First-principles data

## p(2×1)-O/Mo(110) (0.5 ML, threefold hollow), surface Mo atom (bonded to 2 O and 10 Mo, and to O and C of the adsorbate; 1.1 Å below the adsorbate-free surface's top heavy atom) beside reacted tricarbonyl(1,3-cyclohexadiene)ruthenium (split into C8H8O2Ru (on Mo and O) and CO (on Mo)), 0.89 nm⁻² coverage
RPBE ΔSCF on r²SCAN+rVV10 geometries results
remark: its lab check passed, but had no case like this; other products may be lower
binding energy of the Mo 3d5/2 photoemission line (zero at the Fermi level, calibrated using one measured line): 228.33 eV
Mo 3d5/2 BE shift from the substrate signal: 0.44 eV

## gaseous hexacarbonylmolybdenum (Mo(CO)6), Mo atom (bonded to 6 C), isolated molecular species
RPBE ΔSCF on r²SCAN+rVV10 geometries results
remark: its lab check passed, but lacked some of these elements; its calibration, in a metal, may not carry over; less sure for a transition metal in a compound
molybdenum 3d5/2 ionisation energy referred to the vacuum level and calibrated against one measured line: 234.71 eV

## hydroxylated (-111) surface of monoclinic HfO2 with 2.3 terminal and 2.3 bridging OH groups per nm², Mo atom (in Cl3MoO; bonded to O and 3 Cl, and to 2 O of the surface) of the adsorbed product of the step O-H* + MoOCl4 → O-MoOCl3* + HCl, 0.76 nm⁻² coverage
PBEsol ΔSCF on r²SCAN+rVV10 geometries results
remark: its lab check passed, but had no case like this; its calibration, in a metal, may not carry over; the product may have lower forms; less sure, as electrons probably drifted into a level that the hole pulls down; functionals disagree widely; less sure for a transition metal in a compound
BE(Mo 3d5/2) relative to E_vac of the surface prior to adsorption (single-line experimental calibration): 236.97 eV

## a-InGaZnO4 (6.9 OH/nm²), Mo atom (in MoO2; bonded to 2 O, and to 2 O of the surface) of the adsorbed product of the step O-H* + O-MoO2Cl* → (O)2MoO2* + HCl (earlier: MoO2Cl2 binds at O-H and loses Cl as HCl), 0.86 nm⁻² coverage
r²SCAN ΔSCF on r²SCAN+rVV10 geometries results
remark: its lab check passed, but had no case like this; one small patch, and a learned potential made the glass; the surface is metastable, as it has a lower form; its calibration, in a metal, may not carry over; the product may have lower forms; less sure, as electrons probably drifted into a level that the hole pulls down; functionals disagree widely; less sure for a transition metal in a compound
BE(Mo 3d5/2) relative to E_vac of the surface prior to adsorption (single-line experimental calibration): 236.95 eV

## Si0.5Ge0.5(100)-(2×1), with one H on each dimer atom, Mo atom (in Cl2HMoO; bonded to O, H and 2 Cl, and to Ge of the surface) of reacted MoO2Cl2 (split into Cl2HMoO (with H from the slab, on Ge) and O (on Si)), coverage 0.82 per nm²
PBEsol ΔSCF on r²SCAN+rVV10 geometries results
remark: its lab check passed, but had no case like this; one random arrangement of the alloy; its calibration, in a metal, may not carry over; other products may be lower; less sure, as electrons probably drifted into a level that the hole pulls down; less sure for a transition metal in a compound
BE(Mo 3d5/2) relative to E_vac of the surface prior to adsorption (single-line experimental calibration): 234.79 eV

## bare (10-10) face of GaN, Mo atom (in Cl2MoO2; bonded to 2 O and 2 Cl, and to N of the surface) of reacted MoO2Cl2 (split into ClMoO2 (on Ga and N) and Cl (on Ga)), 1.01 nm⁻² coverage
r²SCAN ΔSCF on r²SCAN+rVV10 geometries results
remark: its lab check passed, but had no case like this; its calibration, in a metal, may not carry over; other products may be lower; less sure, as electrons probably drifted into a level that the hole pulls down; functionals disagree widely; less sure for a transition metal in a compound
BE(Mo 3d5/2) relative to E_vac of the surface prior to adsorption (single-line experimental calibration): 236.71 eV

## TiN(111) slab capped by a complete O plane in place of the next N plane, with one O–H bond per three capping O atoms, Mo atom (bonded to 6 F, and to Ti of the surface) of intact adsorbed MoF6, 1.08 nm⁻² coverage
PBEsol ΔSCF on r²SCAN+rVV10 geometries results
remark: its lab check passed, but had no case like this; an idealized termination; may be in another magnetic state; its calibration, in a metal, may not carry over; a bond of the surface opens; less sure for a transition metal in a compound
binding energy of the Mo 3d5/2 photoemission line (zero at the Fermi level, calibrated using one measured line): 229.60 eV

## a-SiO2 (4.1 OH/nm²), Mo atom (in C12H31MoN4; bonded to 4 N, and to O of the surface) of reacted Mo(NtBu)2(NMe2)2 (turned into C12H31MoN4 (with H from the slab, on O)), 0.34 nm⁻² coverage
HSE06 ΔSCF on r²SCAN+rVV10 geometries results
remark: its lab check passed, but had no case like this; one small patch, and a learned potential made the glass; the surface is metastable, as it has a lower form; its calibration, in a metal, may not carry over; other products may be lower; less sure for a transition metal in a compound
BE(Mo 3d5/2) relative to E_vac of the surface prior to adsorption (single-line experimental calibration): 236.37 eV

## bare (0001)-oriented ruthenium surface, Mo atom (in Cl2MoO; bonded to O and 2 Cl, and to 2 Ru of the surface) of the adsorbed product of the step MoO2Cl2 → MoOCl2* + O*, 0.99 nm⁻² coverage
PBEsol ΔSCF on r²SCAN+rVV10 geometries results
remark: its lab check passed, but had no case like this; its calibration, in a metal, may not carry over; the product may have lower forms; less sure for a transition metal in a compound
binding energy of the Mo 3d5/2 photoemission line (zero at the Fermi level, calibrated using one measured line): 228.88 eV

## Mo(110)/a-Al2O3/Mo(110) (+6.2 O/nm²), Mo atom (bonded to 9 Mo at 2.59 to 3.14 Å; in the electrode's outer plane) in a stack
r²SCAN ΔSCF results
remark: atoms' shifts narrowly missed their lab check; one small model of the interface; the stack has a lower, rebuilt form
molybdenum 3d5/2 photoelectron binding energy Eb below the Fermi level, calibrated to one experimental reference line: 227.83 eV
relative Mo 3d binding energy (mean line inside the electrode set to zero): -0.24 eV